First-principles data

Within DFT (r2SCAN), oxygen vacancy with 2 incorporated hydrogen atoms near the interface of amorphous SiO$_{2}$ on amorphous InGaZnO$_{4}$ (5.6 Å into the amorphous SiO2 from interface 1) (remark: one site in one model; the passivant doesn't stay bonded at the defect; includes a wider rearrangement of the stack; an unsure charge correction; not checked against measurements) is found to have a binding energy relative to 2 separated H interstitials 4.1 Å deep in amorphous SiO$_{2}$ (positive for binding), with the Fermi level at the a-InGaZnO$_{4}$ VBM of 1.44 eV and an interstitial-H binding energy (positive if bound) relative to 2 separate H_i 4.1 Å into amorphous SiO$_{2}$, Fermi energy at the a-InGaZnO$_{4}$ CBM of 1.44 eV.